Q: What does r2SCAN meta-GGA give for ZrGe2N4 (P-3m1)?
A: The energy released on reaction with solid Cu is 0.00 eV per Cu atom and the weight gain in the first step of copper uptake is 0.0 %.

Task: estimate the r2SCAN meta-GGA result for trigonal K1 N3 Zr2 (P-3m1).
Answer: energy released on reaction with solid Cu 0.00 eV per Cu atom and weight gain in the first step of copper uptake 0.0 %

Task: estimate the r2SCAN meta-GGA result for Hf(CN2)2 (Pbcn).
Answer: energy released on reaction with solid Cu 0.00 eV per Cu atom and weight gain in the first step of copper uptake 0.0 %

Task: estimate the r2SCAN meta-GGA result for trigonal Co3 Sb1 Si5 (P-3m1) (remark: the crystal is unstable).
Answer: energy released on reaction with solid Cu 0.14 eV per Cu atom